uncoated rutile-phase TiO2(110), ordered monolayer of the thiol C11H24S (R-SH → RS* + H*, R = undecyl, H* on a surface anion), 2-molecule cell, 3.49 molecules/nm² by rev-vdW-DF2 (remark: this kind of calculation missed its lab check; sensitive to the slab's thickness; such tilts were far too large; protons moved, so the layer isn't quite the equation's product) -> avg. tail tilt vs. surface normal 56 deg
Ge(100)-(2×1), with one H on each dimer atom, ordered monolayer of the alkene C14H25F3 (Ge-H* + R-CH=CH2 → Ge-CH2CH2R*, R = 12,12,12-trifluorododecyl), 3.13 molecules per nm², 2 per cell by rev-vdW-DF2 (remark: this kind of calculation missed its lab check; such tilts were far too large) -> avg. tail tilt vs. surface normal 54.5 deg
bare Au(111) surface, ordered monolayer of the phosphonic acid C12H24F3O3P (R-PO(OH)2 → RPO3H* + ½ H2, R = 12,12,12-trifluorododecyl), 2-molecule cell, 3.92 molecules/nm² by rev-vdW-DF2 (remark: this kind of calculation missed its lab check; such tilts were far too large; without the herringbone reconstruction) -> avg. tail tilt vs. surface normal 44 deg
bare AlN(10-10), ordered monolayer of the phosphonic acid C12H27O3P (R-PO(OH)2 → RPO3H* + H*, R = dodecyl, H* on a surface anion), 2.59 molecules per nm², 2 per cell by rev-vdW-DF2 (remark: this kind of calculation missed its lab check; such tilts were far too large; protons moved, so the layer isn't quite the equation's product) -> avg. tail tilt vs. surface normal 62.5 deg
bare Re(0001) surface, ordered monolayer of the carboxylic acid C9H18O2 (R-COOH → RCOO* + ½ H2, R = octyl), 2-molecule cell, 4.36 molecules/nm² by rev-vdW-DF2 (remark: this kind of calculation missed its lab check; such tilts were far too large) -> avg. tail tilt vs. surface normal 41.5 deg
bare Ta(110) surface, ordered monolayer of the alkyne C6H10 (R-C≡CH → RCC* + ½ H2, R = butyl), 2-molecule cell, 5.21 molecules/nm² by rev-vdW-DF2 (remark: this kind of calculation missed its lab check; such tilts were far too large) -> avg. tail tilt vs. surface normal 29 deg
bare W(110) surface, ordered monolayer of the phosphonic acid C6H2F5O3P (R-PO(OH)2 → RPO3H* + ½ H2, R = pentafluorophenyl), 2-molecule cell, 4.04 molecules/nm² by rev-vdW-DF2 (remark: this kind of calculation missed its lab check; such tilts were far too large) -> avg. tail tilt vs. surface normal 6.5 deg
unfunctionalized MgO(100), ordered monolayer of the sulfonic acid C10H5F17O3S (R-SO3H → RSO3* + H*, R = 1H,1H,2H,2H-perfluorodecyl, H* on a surface anion), 2-molecule cell, 3.79 molecules/nm² by rev-vdW-DF2 (remark: this kind of calculation missed its lab check; such tilts were far too large) -> avg. tail tilt vs. surface normal 24.5 deg
bare Cu2O(111), ordered monolayer of the carboxylic acid C12H25NO2 (R-COOH → RCOO* + H*, R = 11-aminoundecyl, H* on a surface anion), 4.84 molecules per nm², 3 per cell by rev-vdW-DF2 (remark: this kind of calculation missed its lab check; such tilts were far too large; a non-stoichiometric surface may be more stable; not every molecule is bonded to the surface; protons moved, so the layer isn't quite the equation's product; includes a rearrangement of the surface) -> avg. tail tilt vs. surface normal 31.7 deg
bare Ir(111), ordered monolayer of the alcohol C10H5F17O (R-OH → RO* + ½ H2, R = 1H,1H,2H,2H-perfluorodecyl), 3.14 molecules per nm², 2 per cell by rev-vdW-DF2 (remark: this kind of calculation missed its lab check; such tilts were far too large) -> avg. tail tilt vs. surface normal 39.5 deg